Computed values

Within HSE, a (001) film of SrPtIn (about 14 Å thick (on the ordered crystal's own axes)) is found to have a density of states within about 0.2 eV of the Fermi energy of 0.411 states/eV per atom. The (10-10) surface of Hf6Sb2As [P-62m] (12.9 Å film) was studied in HSE, where its theoretical band gap E_g equals 0.00 eV.